We ran r²SCAN on r²SCAN+rVV10 geometries on a surface Ru atom (bonded to O and 9 Ru; 1.1 Å below the surface's top heavy atom; one of 12 alike) of Ru(0001) slab with an ordered (2×2) overlayer of O adatoms in threefold hcp positions (¼ monolayer) and found that its Bader atomic charge q(Ru) in the electronic ground state is 0.22 e and its Bader charge on Ru in the core-hole state, including the charge of the hole is -0.09 e.

When a surface Ru atom (bonded to 6 Al and 4 Ru, and to S of the adsorbate; 0.1 Å above the adsorbate-free surface's top heavy atom; one of 2 alike) beside intact adsorbed EtSH on clean (110) surface of RuAl (coverage 1.00 per nm²) is calculated with r²SCAN on r²SCAN+rVV10 geometries (remark: at best metastable, as a reacted form is lower), the Bader atomic charge q(Ru) in the electronic ground state is -1.53 e and the Bader charge on Ru in the core-hole state, including the charge of the hole is -1.41 e.